Calculated properties

La3CoSiS7 in P6_3, hexagonal
functional: r²SCAN
electron effective mass in the ab plane: 1.4 m_e
effective electron mass in the c direction: 0.64 m_e

C10H16O2 in P2_1, monoclinic
functional: r²SCAN+rVV10
electron effective mass along the b axis: 8.5 m_e
me* (9° from [100]): 9.6 m_e
electron effective mass at 9° from the normal to the ab plane: 14 m_e